Task: estimate the HSE06 ΔSCF on r2SCAN+rVV10 geometries result for a surface Si atom (bonded to 3 O, and to O of the adsorbate; 1.2 Å below the adsorbate-free surface's top heavy atom) beside adsorbed atomic O on hydroxylated α-quartz SiO<sub>2</sub>(10-10) with 7.6 vicinal silanol groups per nm² (at a coverage of 0.76/nm²) (remark: its lab check passed, but had no case like this; at best metastable, as a reacted form is lower; a bond of the surface opens).
Answer: Si 2p3/2 binding energy (referenced to the vacuum level of the adsorbate-free surface, calibrated to one measured line) 108.84 eV and Si 2p3/2 core-level shift with respect to the substrate line 0.00 eV

Q: What does LAK on r2SCAN geometries give for an O atom (bonded to 4 Zn at 1.94 to 2.08 Å) in Ga-Zn-O in the amorphous phase (Ga:Zn at. ratio 1:2) (pristine structure from quench run 3) (remark: such values missed their lab check; a learned potential made the glass)?
A: The ¹⁷O quadrupolar coupling constant C_Q is 2.21 MHz.

Q: What does harmonic transition-state theory on rev-vdW-DF2 give for the reaction NH3* → NH2* + H* on Ir(211) precovered with 1.6 acac per nm² (1.82 nm² cell, acac: acetylacetonate) (remark: this method missed its lab check on clean surfaces' barriers; the layer rearranges into a lower form than its reference; the layer has a lower arrangement that the search missed; counts from the reactant's rearranged layer; the search may have missed a lower arrangement of the layer)?
A: The log10 k<sub>fwd</sub> (s⁻¹) at 200 °C is 2.7, the log10 k<sub>fwd</sub> (s⁻¹) at 300 °C is 4.5 and the log10 k<sub>fwd</sub> (s⁻¹) at 400 °C is 5.8.

Task: estimate the harmonic transition-state theory on rev-vdW-DF2 result for the reaction C<sub>2</sub>H<sub>2</sub>* → CHC* + H* on Ru/Si-terminated CsCl-type RuSi(110) with 9.3 SiCl per nm² preadsorbed (in-plane cell area 0.97 nm²) (remark: this method missed its lab check on clean surfaces' barriers; the layer has a lower arrangement that the search missed; the surface itself rearranges; the layer rearranges into a lower form than its reference).
Answer: base-10 logarithm of the reaction probability per incident gas molecule at 300 °C, if not blocked by the layer -7.6

Q: What does HSE06 (partly with r2SCAN force constants) + T-matrix give for a Fe interstitial defect (Fe<sub>i</sub>) in cubic zinc selenide (q = +1, spin state 2S = 3) (remark: not checked against measurements; the defect's scattering is probably a little low; a charged defect's resonance can depend on the cell's size; leaves out scattering by the defect's spin or reorientation)?
A: The lowest phonon scattering resonance frequency (sharp or broad) from phase-shift analysis is 3.0 THz.

Q: What does LC-ωPBE-D3(BJ)/SMD//B3LYP-D4 with no outer waters give for the aqueous conversion of [La(C10H12N2O8)(H2O)3]⁻ (roughly capped square antiprismatic, singlet, ligand bound by 2 amine N and 4 carboxyl O) to [La(C10H12N2O8)]⁻ (octahedral, singlet, ligand bound by 2 amine N and 4 carboxyl O) (balanced by liquid water; ligand, in any protonation state: ethylenediaminetetraacetate) (remark: not checked against measurements)?
A: The ΔG⦵ at 25 °C is -20.4 kJ mol⁻¹.

Q: What does r2SCAN+rVV10 give for anatase TiO<sub>2</sub>:Mg,Sb (4 Mg and 8 Sb at Ti sites, 12-formula-unit cell) (space group Cm, lowest-energy configuration sampled, fully relaxed at zero pressure) (remark: not checked against measurements)?
A: The smallest lattice constant is 3.920 angstrom, the length of the second-longest cell vector is 3.921 angstrom, the max(a, b, c) is 9.769 angstrom, the formula unit volume V<sub>fu</sub> is 37.54 Å^3 and the maximum displacement d<sub>max</sub> from ideal sites is 0.14 angstrom.

Q: What does HSE06 on r2SCAN+rVV10 geometries give for monolayer SnSe2 on a polar monolayer of CuBiP2Se6 (√3×√3 on 1×1 cells, rotated by 30°, the polar layer strained to fit, the polar layer's dipole away from SnSe2, which lies on its side without the Cu) (remark: not checked against measurements)?
A: The E<sub>VBM</sub>(SnSe<sub>2</sub>) − E<sub>VBM</sub>(polar layer) is -0.159 eV, the top of the SnSe<sub>2</sub> valence band referred to the vacuum level under the polar layer is -6.198 eV, the conduction band edge difference (SnSe<sub>2</sub> minus polar layer) is -0.702 eV and the energy of the SnSe<sub>2</sub> conduction band bottom minus the vacuum energy under the polar layer is -4.687 eV.

Q: What does B2GP-PLYP-D3(BJ)//ωB97X-D3(BJ) give for the EI fragmentation Cr(CO)<sub>5</sub>(OH<sub>2</sub>) + e⁻ → [H<sub>2</sub>O]⁺ + Cr(CO)<sub>5</sub> + 2e⁻ (gas phase) (remark: not checked against measurements)?
A: The thermochemical onset at 0 K is 13.35 eV.

Q: What does PBEsol on rescaled r2SCAN geometries give for an interstitial nitrogen atom paired with a substitutional phosphorus atom on the ruthenium site in ruthenium (P6<sub>3</sub>/mmc) (96-site supercell, pair separation 4.45 Å, 1 common host neighbor, N coordinated by 6 Ru) (remark: not checked against measurements; the interaction reaches far, so further shells and periodic images may matter)?
A: The pair binding energy (positive when binding is favorable) is 0.118 eV.

Task: estimate the HSE06 on r2SCAN geometries result for an O atom (bonded to 1 In and 2 Ga; 2.56 Å from the defect) at an O vacancy (charge +2; the missing O was bonded to 3 Ga; nearest metals Ga at 2.1 Å, Ga at 2.3 Å, Ga at 2.7 Å, Ga at 2.7 Å and Ga at 3.8 Å) in In-Ga-O in the amorphous phase (In:Ga at. ratio 1:5) (remark: such values missed their lab check; a learned potential made the glass).
Answer: ¹⁷O quadrupolar coupling constant C_Q 5.77 MHz

Q: What does HSE06 give for In_Al point defect close to the interface of amorphous Al<sub>2</sub>O<sub>3</sub> on amorphous InGa<sub>3</sub>Zn<sub>2</sub>O<sub>8</sub> (1.4 Å into the amorphous Al2O3 from interface 1, at a site bonded to 4 O, Fermi level at the VBM of amorphous InGa3Zn2O8, against tetragonal In and fcc Al) (remark: one site in one model; a hybrid's energy for a metal is a doubtful reference; not checked against measurements)?
A: The formation energy of the defect with charge q = 0 is 3.80 eV.

Task: estimate the DD-PBE0 on HSE06 geometries result for the Cd-Cd pair (Cd<sub>Ga</sub>–Cd<sub>Ga</sub>) in zinc-blende gallium phosphide (charge -1, spin 1/2, about C2v symmetry, nucleus: P with 4 Ga at 2.35 to 2.36 Å, 3.74 Å from the atom with the most spin, mean of 4 alike) (remark: the isotropic part lacks core polarization).
Answer: ³¹P Fermi contact hyperfine constant 6.21 MHz and anisotropic part of the ³¹P hyperfine tensor, (A∥ − a<sub>iso</sub>)/2 7.93 MHz

Task: estimate the r2SCAN+rVV10 result for a C atom (bonded to H, 2 C and Ru; one of 7 alike) of intact adsorbed RuCp2 on bare (0001)-oriented β-Si<sub>3</sub>N<sub>4</sub> surface (at a coverage of 0.67/nm²) (remark: the surface is metastable, as it has a lower form; partly dissociated, with a bond stretched by over 18%).
Answer: carbon–hydrogen bond length 1.08 angstrom, r(C-C) 1.43 angstrom, carbon–ruthenium bond length 2.14 angstrom and height h above the top non-H atom of the adsorbate-free slab 2.5 angstrom

Task: estimate the binary-encounter-Bethe (BEB) theory on G0W0 levels//ωB97X-D3(BJ) result for gaseous CoMe (name: methylcobalt) (remark: not checked against measurements).
Answer: maximum of the total ionization cross section σ<sub>ion</sub>(E) for electron collisions 8.08 Å² and E(σ<sub>max</sub>) for electron-impact ionization 86 eV

Q: What does r2SCAN give for an In atom (bonded to 5 O and 1 H; to 6 O without the defect; 1.93 Å from the defect) at an O vacancy holding one H (charge +1; as H on metal; the missing O was bonded to 2 In and 2 Zn; nearest metals Zn at 1.7 Å, In at 2.0 Å, In at 2.6 Å, Zn at 2.8 Å and Zn at 3.0 Å) in amorphous phase of In-Ga-Zn-O with 5:1:6 cation stoichiometry (remark: not checked against measurements; a learned potential made the glass; without the cell's charged background, about 0.2 eV higher per unit of positive charge; with the core hole its sign may differ)?
A: The In 1s binding energy shift in the initial-state approximation, relative to the In mean in the pristine film is 0.34 eV and the initial-state ΔBE(In 1s) vs. the same atom without the defect is 0.44 eV.

Task: estimate the DD-r2SCAN result for the Si-W pair (Si<sub>Hf</sub>–W<sub>Hf</sub>) in HZO (Pc) (atomically ordered alloy, global-minimum geometry for each charge state q) (remark: not checked against measurements).
Answer: relaxation volume in charge state +1 with the Fermi level at the valence band maximum -2.9 Å^3 and relaxation volume ΔV<sub>rel</sub> of the +1 charge state, Fermi energy at the conduction band edge -0.8 Å^3

Q: What does G0W0@ωB97X-D3(BJ)//ωB97X-D3(BJ) give for gaseous Ti(vinyl)(NMe2)3 (name: tris(dimethylamido)(vinyl)titanium) (remark: not checked against measurements)?
A: The ionization energy of occupied level 1, counted from the highest, degenerate levels grouped is 8.3 eV, the ionization energy of occupied level 2, counted from the highest, degenerate levels grouped is 8.4 eV, the ionization energy of occupied level 3, counted from the highest, degenerate levels grouped is 9.1 eV, the ionization energy of occupied level 4, counted from the highest, degenerate levels grouped is 9.4 eV, the ionization energy of occupied level 5, counted from the highest, degenerate levels grouped is 11.0 eV and the ionization energy of occupied level 6, counted from the highest, degenerate levels grouped is 11.1 eV.

Q: What does LAK with a full core hole on r2SCAN geometries give for an O atom (neighbours Ga at 1.81 Å (which has 4 O), In at 2.10 Å (6 O), In at 2.11 Å (6 O); 3.83 Å from the defect) at an O vacancy (charge +2; the missing O was bonded to 1 In and 2 Ga; nearest metals Ga at 1.8 Å, Ga at 2.2 Å, In at 2.7 Å, Ga at 3.5 Å and Ga at 3.5 Å) in In-Ga-O in the amorphous phase (In:Ga at. ratio 1:2) (remark: such values missed their lab check; a learned potential made the glass; includes a lasting rearrangement of the glass)?
A: The O K-edge XANES onset shift (same atom, with defect minus without) is -0.34 eV and the E<sub>centroid</sub>(with defect) − E<sub>centroid</sub>(without defect) for the same atom's O K-edge absorption is -0.25 eV.

Task: estimate the ωB97M-V//ωB97X-D3(BJ) result for the gas-phase dissociative electron attachment e⁻ + VPhCl3 → VCl3 + Ph⁻ (remark: not checked against measurements; far from the other functionals).
Answer: thermochemical onset at 0 K 0.94 eV

Q: What does r2SCAN give for the O-O pair (O<sub>i</sub>–O<sub>i</sub>) in monoclinic zirconia (charge -2, C1 symmetry, atom: one of the defect's two O, with 1 O and 4 Zr as neighbours)?
A: The highest single-atom vibrational wavenumber with all other atoms frozen is 716 cm⁻¹, the second-highest vibrational wavenumber from the single-atom partial Hessian (all other atoms frozen) is 571 cm⁻¹ and the Einstein wavenumber along the softest principal axis (all other atoms fixed) is 357 cm⁻¹.

Q: What does r2SCAN give for Li interstitial at the Si-core 90° basal Shockley partial dislocation in silicon carbide (P6<sub>3</sub>mc) (4H polytype, Burgers vector 1/3⟨1-100⟩, line along ⟨11-20⟩, glide plane (0001), core structure: glide set, with the single-period reconstruction, one defect per 12.3 Å of line) (remark: not checked against measurements)?
A: The core-site defect level (+1/0) above bulk E<sub>v</sub> is 1.99 eV.

Task: estimate the RPBE result for an ordered alloy formed by replacing 1 out of every 16 Ge atoms with S in germanium (Fd-3m) (electrically neutral F-43m cell of Ge<sub>15</sub>S, shear loading along [11-2] on (111), fully relaxed apart from the imposed shear) (remark: not checked against measurements; earlier instabilities weren't tested).
Answer: theoretical shear strength at the first true-stress peak 3.50 GPa, engineering shear strain γ<sub>m</sub> corresponding to the stress maximum 26.5 % and change in ideal shear strength relative to the pure host -29.2 %

Q: What does r2SCAN-D4/SMD//B3LYP-D4 give for the aqueous cleavage of the Ge-N bond of GeF3-NHGe(OH)3 (a cluster model of the oxidised surface of a nitride of Ge) by water (3 further explicit waters, in pure water, associative path) (remark: this method missed its lab check; in ωB97M-V/SMD it lies below a neighboring minimum, so is no barrier from that side)?
A: The G(TS2) − G(separated reactants) for H transfer at 25 °C is -36.9 kJ mol⁻¹.